Simulation summary

ordered Al₂.₅Ga₀.₅N₂P (P31m, no. 157); DFT (LDA); effective mass of electrons 0.22 m₀
Al4PAs2Sb (P3m1), (11-20) surface, 8.2 Å film; vdW-DF-cx (remark: doubtful: it includes the strain energy of another functional's geometry); surface energy 0.8 J/m^2